Relaxed structures from a DFT study of these cases:
- an O vacancy with added 2 F near the interface of amorphous Al2O3 on β-Ga2O3(-201)
- an O vacancy near the interface of amorphous Al2O3 on β-Ga2O3(-201)

They can include metastable forms and reference structures, such as a clean host or a free molecule. Learned potentials proposed many of the starting structures, and made any amorphous part.

A periodic cell (Al48F2Ga60O161), relaxed in r2SCAN:
271
Lattice="10.5862 0 0 0.3246 10.5813 0 0 0 25.3893" pbc="T T T"
Al 0.464 9.936 0.03
Ga 5.971 8.68 0.125
Ga 3.679 6.657 0.218
Ga 9.879 2.256 0.346
Ga 7.83 0.142 0.418
Ga 1.689 4.237 0.444
O 3.378 4.855 0.826
O 5.448 6.94 0.788
O 7.605 9.075 1.039
O 0.983 2.673 1.09
O 0.398 5.516 1.077
O 4.765 9.95 1.104
O 9.593 0.468 1.181
O 3.882 1.909 1.238
O 6.206 4.017 1.16
O 8.387 6.131 1.164
O 6.652 1.43 1.266
O 2.61 7.691 1.286
O 10.488 8.491 1.312
O 1.85 10.428 1.315
O 8.812 3.383 1.412
Ga 6.457 5.88 2.021
Ga 4.342 3.757 2.084
Ga 2.078 1.599 2.228
Ga 1.039 7.184 2.246
Ga 8.691 8.022 2.186
Ga 3.214 9.274 2.165
Ga 5.071 0.787 2.417
Ga 7.27 2.893 2.482
Ga 9.38 4.944 2.48
Ga 10.841 10.109 2.63
O 4.94 5.304 3.129
O 2.766 3.205 3.165
O 7.122 7.356 3.157
O 3.317 0.382 3.296
O 5.504 2.521 3.332
O 9.891 6.714 3.261
O 7.665 4.633 3.359
O 2.072 6.027 3.424
O 4.288 8.186 3.416
O 1.489 8.83 3.408
O 0.629 1.074 3.488
O 9.259 9.442 3.459
O 6.455 10.251 3.511
O 8.325 1.76 3.601
O 10.521 3.926 3.57
Ga 3.784 6.493 3.949
Ga 5.988 8.53 4.015
Ga 10.009 2.261 4.147
Ga 1.66 4.354 4.066
Ga 7.794 0.096 4.158
Ga 9.744 6.888 5.132
Ga 3.185 0.526 5.15
Ga 5.371 2.649 5.188
Ga 7.553 4.771 5.207
Ga 1.373 8.959 5.248
O 4.887 0.961 5.716
O 9.258 5.21 5.728
O 0.845 7.278 5.733
O 7.067 3.083 5.752
O 3.06 9.438 5.75
O 4.217 3.846 5.929
O 1.486 4.49 5.929
O 6.404 5.973 5.93
O 3.663 6.609 5.854
O 8.596 8.06 5.949
O 5.859 8.715 5.897
O 7.676 0.259 5.998
O 2.049 1.72 5.954
O 9.86 2.393 5.994
O 10.778 10.171 5.973
Ga 4.847 5.391 6.926
Ga 1.894 6.233 6.945
Ga 4.099 8.354 6.93
Ga 0.49 1.138 6.979
Ga 8.097 2.027 7.012
Ga 2.668 3.257 6.962
Ga 10.28 4.143 6.982
Ga 7.047 7.49 6.962
Ga 9.225 9.591 6.992
Ga 6.25 10.483 6.97
O 2.532 7.774 7.945
O 9.301 0.78 8.001
O 6.534 1.445 8.01
O 0.906 2.899 7.986
O 8.726 3.569 8.018
O 3.104 5.026 7.969
O 0.349 5.652 8.005
O 5.279 7.132 7.963
O 7.45 9.234 8.002
O 4.716 9.893 7.98
O 1.527 0.061 8.198
O 3.709 2.193 8.186
O 5.893 4.337 8.188
O 8.082 6.418 8.213
O 10.281 8.502 8.184
Ga 3.224 0.506 8.737
Ga 5.387 2.667 8.751
Ga 7.572 4.758 8.809
Ga 9.776 6.843 8.788
Ga 1.382 8.953 8.754
Ga 0.759 3.043 9.844
Ga 2.967 5.171 9.834
Ga 5.168 7.275 9.829
Ga 9.167 0.908 9.861
Ga 7.368 9.354 9.873
O 9.097 9.757 10.333
O 0.277 1.355 10.4
O 2.464 3.487 10.369
O 4.659 5.61 10.408
O 6.868 7.672 10.409
O 3.107 0.631 10.585
O 8 2.116 10.628
O 5.273 2.828 10.607
O 10.194 4.233 10.638
O 1.813 6.35 10.641
O 4.005 8.463 10.586
O 1.268 9.079 10.61
O 7.456 4.874 10.682
O 9.655 6.98 10.656
O 6.248 10.568 10.72
Ga 1.39 0.276 11.572
Ga 6.398 1.61 11.619
Ga 3.464 2.463 11.647
Ga 2.468 7.876 11.638
Ga 10.1 8.731 11.649
Ga 8.657 3.638 11.67
Ga 5.67 4.547 11.677
Ga 0.25 5.773 11.676
Ga 7.881 6.622 11.71
Ga 4.635 9.988 11.652
F 8.024 0.29 12.472
O 4.587 1.284 12.632
O 1.92 1.837 12.592
O 4.104 4.004 12.63
O 8.521 8.188 12.647
O 10.833 10.223 12.641
O 6.324 6.032 12.707
O 2.91 9.614 12.65
O 6.903 3.216 12.768
O 1.292 4.705 12.844
O 9.1 5.403 12.78
O 0.674 7.523 12.772
O 5.675 8.808 12.785
O 9.718 2.584 12.857
O 3.44 6.85 12.939
Ga 9.484 0.881 13.432
Ga 0.825 3.046 13.4
Ga 2.954 5.166 13.467
Ga 5.138 7.215 13.483
Ga 7.323 9.24 13.498
F 6.28 0.36 13.731
Al 2.798 9.748 14.424
Al 4.773 1.19 14.481
Al 6.872 3.452 14.583
Al 9.143 5.493 14.61
Al 0.572 7.642 14.593
O 4.442 10.156 14.953
O 1.278 0.259 15.111
O 8.555 3.878 15.103
O 0.196 5.973 15.116
O 2.172 8.245 15.147
O 9.032 0.942 15.181
O 0.734 2.913 15.225
O 5.649 4.623 15.209
O 6.233 1.979 15.282
O 3.541 2.299 15.311
O 2.874 5.037 15.267
O 8.013 6.667 15.325
O 5.311 7.377 15.32
O 7.319 9.353 15.339
O 10.002 8.743 15.411
Al 1.894 1.709 15.97
Al 6.428 6.119 15.989
Al 4.087 3.877 16.084
Al 7.295 0.71 16.158
Al 5.559 9.032 16.177
Al 10.462 10.337 16.23
Al 9.664 2.757 16.263
Al 8.465 8.257 16.426
Al 1.377 5.159 16.456
Al 2.346 8.315 16.953
O 5.668 0.086 17.072
O 0.106 1.366 17.12
O 8.052 2.24 17.148
O 10.495 4.184 17.206
O 1.516 6.788 17.346
O 3.952 9.042 17.27
O 8.737 10.205 17.255
O 2.66 4.168 17.43
O 6.963 5.215 17.407
O 6.722 7.989 17.36
O 2.62 1.037 17.526
O 1.051 9.462 17.458
O 5.106 3.513 17.67
O 9.319 7.179 17.716
Al 4.103 0.137 17.911
Al 6.99 3.396 18.106
Al 1.098 0.439 18.28
Al 8.221 5.931 18.387
Al 3.821 4.111 18.721
Al 0.342 7.417 18.7
Al 7.813 0.546 18.828
Al 10.23 4.103 18.939
O 8.48 4.25 19.023
Al 6.628 8.254 19.127
O 6.621 1.903 19.174
O 10.721 5.743 19.569
O 2.103 7.897 19.636
O 4.366 0.436 19.664
O 4.18 5.556 19.666
O 7.488 6.794 19.741
O 4.925 8.332 19.725
O 7.551 9.624 19.702
O 9.148 0.683 19.912
O 0.477 2.864 19.866
O 10.305 8.581 19.928
O 1.175 0.171 19.952
O 3.494 2.934 20.003
Al 3.61 7.168 20.122
Al 5.212 2.058 20.281
Al 1.951 3.062 20.828
Al 4.415 9.709 20.799
Al 10.54 1.269 20.909
Al 1.236 9.102 20.853
Al 9.059 9.598 20.869
O 5.82 3.711 20.976
Al 5.035 5.29 21.345
Al 0.336 5.817 21.317
Al 7.993 6.486 21.411
O 1.672 4.652 21.68
O 4.089 6.852 21.809
O 2.917 9.423 21.773
O 9.251 5.233 21.852
O 8.649 8.027 21.934
O 10.611 10.234 21.929
O 5.396 1.465 21.98
O 1.583 1.815 21.962
O 0.909 7.32 22.012
O 6.411 6.23 22.089
O 5.545 9.31 22.09
O 9.506 2.205 22.245
O 8.148 10.543 22.324
Al 6.163 0.061 22.75
Al 5.614 3.127 22.765
O 4.296 4.4 22.773
Al 5.485 7.635 22.831
Al 8.899 3.729 22.903
Al 9.267 0.64 23.216
Al 2.656 4.753 23.179
O 7.199 3.698 23.496
Al 3.105 9.404 23.562
Al 1.743 1.713 23.685
Al 0.98 7.365 23.744
Al 8.628 8.286 23.682
O 6.919 7.957 23.999
O 3.059 0.524 24.109
O 2.066 3.4 24.159
O 2.194 6.125 24.225
O 9.867 7.035 24.249
O 4.269 8.152 24.195
O 1.529 8.947 24.27
O 0.241 1.022 24.365
O 5.277 2.412 24.413
O 9.759 4.136 24.419
O 9.415 9.723 24.408
O 6.204 10.492 24.507
O 8.262 1.667 24.681
Al 4.494 0.967 25.148
Al 6.825 2.878 25.15
Al 9.583 5.651 25.302

A periodic cell (Al48F2Ga60O161, charge +1, net moment 1 μB), relaxed in r2SCAN:
271
Lattice="10.5862 0 0 0.3246 10.5813 0 0 0 25.3893" pbc="T T T"
Al 0.442 9.933 0.033
Ga 5.95 8.679 0.142
Ga 3.662 6.659 0.229
Ga 9.861 2.25 0.346
Ga 7.806 0.144 0.424
Ga 1.68 4.224 0.475
O 3.369 4.856 0.814
O 5.431 6.94 0.786
O 7.6 9.066 1.024
O 0.969 2.653 1.08
O 0.385 5.503 1.072
O 4.753 9.956 1.1
O 9.574 0.465 1.167
O 3.871 1.91 1.241
O 6.188 4.021 1.164
O 8.375 6.126 1.157
O 6.643 1.44 1.256
O 2.59 7.702 1.274
O 10.476 8.492 1.298
O 1.834 10.43 1.305
O 8.784 3.389 1.38
Ga 6.447 5.881 2.02
Ga 4.336 3.761 2.084
Ga 2.069 1.596 2.233
Ga 1.027 7.192 2.245
Ga 8.682 8.022 2.187
Ga 3.199 9.277 2.169
Ga 5.057 0.794 2.427
Ga 7.261 2.898 2.488
Ga 9.368 4.948 2.479
Ga 10.833 10.113 2.628
O 2.751 3.215 3.142
O 4.931 5.307 3.122
O 7.113 7.357 3.146
O 3.309 0.383 3.294
O 5.499 2.521 3.332
O 9.888 6.718 3.251
O 7.661 4.633 3.354
O 2.067 6.032 3.406
O 4.285 8.187 3.401
O 1.483 8.834 3.399
O 9.251 9.446 3.446
O 0.621 1.074 3.48
O 10.515 3.921 3.548
O 6.455 10.251 3.494
O 8.325 1.76 3.583
Ga 3.777 6.497 3.941
Ga 5.983 8.533 4.008
Ga 10.005 2.261 4.146
Ga 1.65 4.362 4.052
Ga 7.789 0.1 4.154
Ga 9.756 6.891 5.127
Ga 3.197 0.526 5.153
Ga 5.385 2.648 5.192
Ga 7.563 4.771 5.205
Ga 1.382 8.962 5.243
O 4.901 0.958 5.71
O 7.083 3.083 5.745
O 9.272 5.209 5.71
O 0.854 7.283 5.728
O 3.073 9.433 5.736
O 3.667 6.609 5.84
O 2.059 1.723 5.939
O 4.229 3.847 5.922
O 1.498 4.497 5.909
O 6.415 5.977 5.918
O 8.611 8.068 5.933
O 5.869 8.718 5.886
O 7.69 0.267 5.991
O 9.871 2.393 5.988
O 10.793 10.177 5.965
Ga 2.678 3.262 6.945
Ga 4.857 5.396 6.912
Ga 1.912 6.234 6.933
Ga 7.063 7.496 6.946
Ga 4.11 8.357 6.917
Ga 0.509 1.139 6.976
Ga 8.116 2.028 7.011
Ga 10.296 4.147 6.964
Ga 9.24 9.596 6.981
Ga 6.267 10.486 6.969
O 5.282 7.128 7.938
O 2.549 7.771 7.94
O 9.325 0.778 8
O 6.548 1.456 8.002
O 0.932 2.916 7.956
O 8.747 3.571 8.008
O 3.117 5.029 7.964
O 0.372 5.653 7.989
O 7.474 9.237 7.983
O 4.732 9.888 7.972
O 1.56 0.057 8.187
O 3.717 2.196 8.174
O 5.905 4.344 8.177
O 8.109 6.423 8.184
O 10.284 8.528 8.202
Ga 3.252 0.509 8.731
Ga 5.392 2.677 8.727
Ga 1.402 8.951 8.748
Ga 7.591 4.767 8.775
Ga 9.804 6.847 8.768
Ga 0.803 3.082 9.809
Ga 2.989 5.174 9.832
Ga 5.166 7.267 9.797
Ga 9.244 0.905 9.864
Ga 7.382 9.347 9.852
O 0.364 1.388 10.323
O 6.861 7.661 10.343
O 2.503 3.491 10.376
O 4.681 5.603 10.406
O 9.059 9.816 10.429
O 3.173 0.655 10.597
O 8.068 2.095 10.648
O 5.279 2.818 10.598
O 10.227 4.23 10.636
O 7.481 4.871 10.649
O 9.715 6.965 10.624
O 4.05 8.457 10.621
O 1.312 9.068 10.598
O 6.242 10.575 10.628
O 1.853 6.346 10.68
Ga 1.445 0.317 11.527
Ga 6.44 1.61 11.535
Ga 3.535 2.45 11.639
Ga 7.881 6.572 11.609
Ga 2.488 7.894 11.648
Ga 4.694 9.987 11.633
Ga 8.696 3.639 11.671
Ga 5.692 4.558 11.688
Ga 0.27 5.767 11.672
Ga 10.114 8.741 11.671
O 10.82 10.393 12.425
O 8.453 8.094 12.472
O 2.022 1.836 12.622
O 4.774 1.2 12.681
O 6.929 3.288 12.712
O 4.141 3.976 12.653
O 6.328 6.064 12.688
O 2.941 9.63 12.659
F 7.476 0.545 12.822
O 9.131 5.379 12.765
O 0.671 7.579 12.828
O 9.726 2.559 12.87
O 1.314 4.7 12.852
O 5.742 8.942 12.87
O 3.478 6.87 12.951
Ga 9.412 0.847 13.443
Ga 0.85 3.019 13.384
Ga 2.983 5.172 13.453
Ga 5.183 7.285 13.454
Ga 7.46 9.208 13.495
F 9.225 9.694 13.932
Al 2.824 9.743 14.427
Al 4.698 1.219 14.483
Al 6.908 3.372 14.514
Al 9.164 5.479 14.586
Al 0.613 7.617 14.661
O 6.337 1.737 14.978
O 4.473 10.185 14.977
O 1.302 0.244 15.145
O 8.546 3.873 15.101
O 0.221 5.934 15.12
O 0.78 2.931 15.226
O 5.692 4.51 15.216
O 2.228 8.239 15.168
O 9.144 1.087 15.269
O 3.563 2.315 15.337
O 2.911 5.056 15.265
O 8.053 6.682 15.327
O 5.371 7.364 15.311
O 7.219 9.5 15.307
O 10.143 8.612 15.705
Al 6.463 6.054 15.916
Al 1.897 1.722 15.991
Al 7.346 0.674 16.102
Al 4.086 3.897 16.091
Al 9.665 2.72 16.226
Al 5.599 9.039 16.181
Al 10.534 10.332 16.269
Al 1.378 5.138 16.442
Al 8.518 8.236 16.513
Al 2.386 8.314 16.968
O 7.96 2.213 17.135
O 5.749 0.139 17.172
O 0.157 1.381 17.168
O 10.491 4.162 17.207
O 4.006 9.056 17.274
O 8.766 10.182 17.255
O 2.67 4.157 17.422
O 6.932 5.233 17.407
O 1.537 6.783 17.358
O 6.776 8.056 17.371
O 2.679 1.068 17.543
O 1.149 9.49 17.523
O 5.109 3.483 17.698
O 9.312 7.136 17.791
Al 4.147 0.149 17.926
Al 6.975 3.396 18.116
Al 1.176 0.473 18.295
Al 8.182 5.918 18.414
Al 7.675 0.495 18.734
Al 3.81 4.103 18.731
Al 0.352 7.398 18.705
Al 10.219 4.107 18.934
O 8.461 4.237 19.02
Al 6.599 8.243 19.136
O 6.633 1.902 19.248
O 10.719 5.74 19.589
O 4.352 0.441 19.688
O 4.149 5.554 19.674
O 2.058 7.898 19.669
O 4.894 8.329 19.727
O 7.535 9.614 19.715
O 7.442 6.784 19.764
O 9.097 0.733 19.871
O 0.455 2.883 19.9
O 10.255 8.626 19.919
O 1.078 0.205 19.969
O 3.467 2.937 20.02
Al 3.576 7.165 20.131
Al 5.182 2.07 20.318
Al 4.397 9.704 20.812
Al 1.934 3.097 20.856
Al 1.196 9.098 20.889
Al 8.986 9.547 20.934
Al 10.558 1.312 20.971
O 5.793 3.717 20.99
Al 0.307 5.817 21.336
Al 5.001 5.294 21.358
Al 7.949 6.473 21.433
O 1.65 4.672 21.709
O 4.057 6.86 21.815
O 2.882 9.448 21.771
O 9.218 5.233 21.853
O 10.552 10.249 21.912
O 5.358 1.473 22.004
O 1.553 1.834 21.981
O 0.85 7.352 22.008
O 8.611 8.016 21.962
O 6.373 6.226 22.111
O 5.528 9.308 22.095
O 9.453 2.2 22.21
O 8.11 10.572 22.284
Al 6.13 0.069 22.761
Al 5.586 3.135 22.792
O 4.267 4.403 22.782
Al 8.863 3.732 22.905
Al 5.453 7.636 22.851
Al 9.22 0.64 23.234
Al 2.635 4.762 23.21
O 7.176 3.702 23.505
Al 3.083 9.414 23.572
Al 1.729 1.72 23.714
Al 8.6 8.25 23.73
Al 0.955 7.373 23.751
O 6.888 7.949 24.009
O 3.044 0.531 24.112
O 2.049 3.405 24.174
O 2.174 6.147 24.219
O 4.242 8.162 24.195
O 0.211 1.023 24.346
O 9.847 7.013 24.252
O 1.498 8.96 24.254
O 5.261 2.414 24.427
O 9.751 4.121 24.399
O 9.385 9.714 24.388
O 6.195 10.493 24.51
O 8.243 1.654 24.657
Al 4.482 0.964 25.162
Al 6.81 2.877 25.17
Al 9.57 5.622 25.306

A periodic cell (Al48F2Ga60O161, charge +2), relaxed in r2SCAN:
271
Lattice="10.5862 0 0 0.3246 10.5813 0 0 0 25.3893" pbc="T T T"
Al 0.453 9.935 0.037
Ga 5.956 8.686 0.14
Ga 3.669 6.661 0.222
Ga 7.82 0.148 0.435
Ga 9.871 2.253 0.353
Ga 1.684 4.23 0.466
O 3.377 4.858 0.809
O 5.444 6.941 0.781
O 7.605 9.069 1.028
O 0.977 2.661 1.084
O 0.393 5.512 1.07
O 4.757 9.959 1.1
O 9.584 0.469 1.177
O 3.876 1.914 1.24
O 6.196 4.021 1.158
O 8.381 6.133 1.158
O 6.649 1.44 1.26
O 2.6 7.703 1.274
O 10.483 8.493 1.301
O 1.842 10.432 1.308
O 8.794 3.392 1.389
Ga 6.462 5.879 2.016
Ga 4.341 3.762 2.081
Ga 2.076 1.601 2.234
Ga 1.034 7.191 2.243
Ga 8.693 8.021 2.187
Ga 3.205 9.28 2.172
Ga 5.064 0.798 2.429
Ga 7.266 2.9 2.489
Ga 9.377 4.95 2.479
Ga 10.841 10.115 2.633
O 2.758 3.219 3.145
O 4.935 5.315 3.114
O 7.117 7.363 3.143
O 3.315 0.387 3.294
O 5.503 2.529 3.331
O 9.893 6.72 3.252
O 7.662 4.641 3.351
O 2.073 6.034 3.406
O 4.289 8.191 3.402
O 1.49 8.835 3.4
O 9.256 9.447 3.449
O 0.628 1.078 3.484
O 6.46 10.255 3.494
O 8.329 1.764 3.586
O 10.52 3.926 3.552
Ga 3.781 6.501 3.943
Ga 5.986 8.538 4.01
Ga 10.009 2.265 4.147
Ga 1.656 4.364 4.054
Ga 7.794 0.103 4.155
Ga 9.76 6.89 5.127
Ga 3.2 0.528 5.153
Ga 5.386 2.65 5.191
Ga 7.565 4.773 5.204
Ga 1.386 8.961 5.243
O 4.903 0.961 5.71
O 7.084 3.085 5.744
O 9.273 5.211 5.712
O 0.857 7.284 5.73
O 3.075 9.436 5.738
O 3.668 6.612 5.841
O 2.06 1.724 5.94
O 4.229 3.85 5.92
O 1.499 4.498 5.911
O 6.414 5.979 5.916
O 8.613 8.068 5.932
O 5.871 8.72 5.886
O 7.691 0.268 5.992
O 9.872 2.394 5.988
O 10.796 10.176 5.966
Ga 2.679 3.264 6.945
Ga 4.857 5.397 6.913
Ga 1.913 6.234 6.933
Ga 7.061 7.498 6.945
Ga 4.111 8.358 6.917
Ga 0.508 1.143 6.974
Ga 8.116 2.03 7.01
Ga 10.297 4.148 6.963
Ga 9.239 9.599 6.98
Ga 6.267 10.488 6.968
O 5.281 7.129 7.938
O 2.549 7.773 7.942
O 9.325 0.779 7.998
O 6.549 1.456 8.003
O 0.931 2.917 7.958
O 8.747 3.572 8.009
O 3.116 5.03 7.965
O 0.371 5.654 7.991
O 7.473 9.237 7.981
O 4.732 9.889 7.974
O 1.556 0.062 8.192
O 3.717 2.199 8.175
O 5.903 4.346 8.178
O 8.104 6.426 8.188
O 10.281 8.531 8.204
Ga 3.253 0.511 8.732
Ga 5.392 2.677 8.728
Ga 1.401 8.953 8.746
Ga 7.589 4.767 8.776
Ga 9.802 6.847 8.767
Ga 0.801 3.081 9.809
Ga 2.986 5.171 9.832
Ga 5.163 7.263 9.796
Ga 7.377 9.345 9.848
Ga 9.238 0.904 9.861
O 0.363 1.381 10.32
O 6.861 7.655 10.34
O 2.5 3.489 10.378
O 4.677 5.601 10.407
O 9.058 9.811 10.42
O 3.171 0.652 10.598
O 5.277 2.815 10.599
O 10.223 4.226 10.637
O 7.478 4.868 10.649
O 9.711 6.964 10.624
O 4.048 8.455 10.623
O 1.307 9.067 10.597
O 6.241 10.572 10.63
O 8.065 2.089 10.65
O 1.848 6.344 10.681
Ga 1.446 0.313 11.528
Ga 6.436 1.607 11.539
Ga 3.533 2.447 11.641
Ga 7.877 6.565 11.613
Ga 2.485 7.892 11.648
Ga 4.691 9.987 11.636
Ga 8.69 3.635 11.673
Ga 5.688 4.553 11.689
Ga 0.263 5.764 11.673
Ga 10.11 8.735 11.661
O 10.805 10.398 12.414
O 8.444 8.1 12.463
O 2.016 1.832 12.622
O 4.77 1.194 12.684
O 6.925 3.283 12.711
O 4.137 3.973 12.655
O 6.322 6.062 12.689
O 2.928 9.627 12.655
F 7.477 0.535 12.826
O 9.124 5.38 12.766
O 0.661 7.58 12.825
O 9.722 2.557 12.87
O 1.308 4.698 12.853
O 5.738 8.939 12.871
O 3.471 6.87 12.953
Ga 9.401 0.848 13.449
Ga 0.844 3.017 13.386
Ga 2.979 5.17 13.451
Ga 5.176 7.284 13.455
Ga 7.457 9.208 13.499
F 9.237 9.678 13.937
Al 2.809 9.735 14.424
Al 4.69 1.21 14.489
Al 6.899 3.367 14.513
Al 9.153 5.476 14.589
Al 0.601 7.612 14.656
O 6.329 1.735 14.979
O 4.458 10.17 14.964
O 1.287 0.235 15.146
O 8.536 3.869 15.103
O 0.21 5.931 15.118
O 0.772 2.925 15.228
O 5.682 4.507 15.215
O 2.211 8.235 15.167
O 9.13 1.085 15.271
O 3.551 2.305 15.341
O 2.9 5.049 15.263
O 8.043 6.681 15.329
O 5.36 7.362 15.312
O 7.216 9.491 15.309
O 10.127 8.61 15.708
Al 6.451 6.052 15.913
Al 1.883 1.714 15.998
Al 7.315 0.672 16.124
Al 4.076 3.89 16.085
Al 9.656 2.718 16.224
Al 5.581 9.039 16.179
Al 10.506 10.338 16.278
Al 1.369 5.131 16.438
Al 8.491 8.252 16.519
Al 2.371 8.31 16.967
O 5.701 0.143 17.129
O 7.958 2.212 17.145
O 0.145 1.377 17.169
O 10.483 4.161 17.203
O 3.985 9.05 17.272
O 8.753 10.185 17.255
O 2.666 4.156 17.422
O 6.924 5.236 17.406
O 1.529 6.775 17.353
O 6.766 8.064 17.374
O 2.656 1.06 17.547
O 1.12 9.48 17.531
O 5.107 3.486 17.694
O 9.307 7.149 17.793
Al 4.125 0.143 17.924
Al 6.97 3.406 18.109
Al 1.153 0.468 18.309
Al 8.176 5.923 18.413
Al 3.808 4.106 18.73
Al 0.363 7.382 18.704
Al 7.756 0.531 18.781
Al 10.212 4.099 18.931
O 8.454 4.24 19.018
Al 6.604 8.263 19.138
O 6.615 1.91 19.23
O 10.717 5.733 19.585
O 4.347 0.439 19.685
O 4.161 5.553 19.672
O 2.061 7.886 19.666
O 4.896 8.335 19.724
O 7.533 9.634 19.714
O 7.444 6.795 19.761
O 9.118 0.7 19.901
O 0.453 2.869 19.884
O 10.266 8.606 19.93
O 1.123 0.182 19.984
O 3.467 2.937 20.018
Al 3.586 7.165 20.124
Al 5.165 2.056 20.309
Al 1.926 3.084 20.847
Al 4.401 9.704 20.813
Al 10.529 1.294 20.942
Al 1.218 9.093 20.904
Al 8.996 9.609 20.916
O 5.791 3.709 20.981
Al 0.314 5.812 21.332
Al 5.012 5.299 21.354
Al 7.962 6.49 21.428
O 1.653 4.665 21.701
O 4.071 6.86 21.81
O 2.896 9.432 21.781
O 9.223 5.243 21.854
O 8.621 8.041 21.945
O 10.568 10.24 21.927
O 5.358 1.471 22
O 1.548 1.825 21.974
O 0.863 7.35 22.002
O 6.386 6.227 22.11
O 5.538 9.307 22.092
O 9.471 2.208 22.227
O 8.119 10.58 22.31
Al 6.135 0.069 22.761
Al 5.591 3.128 22.789
O 4.277 4.397 22.771
Al 5.462 7.638 22.847
Al 8.871 3.74 22.908
Al 9.236 0.647 23.243
Al 2.641 4.755 23.2
O 7.179 3.694 23.499
Al 3.091 9.411 23.579
Al 1.731 1.716 23.706
Al 0.964 7.372 23.748
Al 8.618 8.269 23.715
O 6.904 7.957 24.003
O 3.048 0.529 24.111
O 2.055 3.401 24.169
O 2.183 6.143 24.211
O 9.855 7.023 24.244
O 4.255 8.158 24.197
O 1.507 8.957 24.26
O 0.22 1.024 24.356
O 5.267 2.406 24.426
O 9.751 4.131 24.405
O 9.396 9.721 24.401
O 6.194 10.493 24.511
O 8.253 1.661 24.67
Al 4.479 0.958 25.166
Al 6.82 2.874 25.17
Al 9.576 5.637 25.304
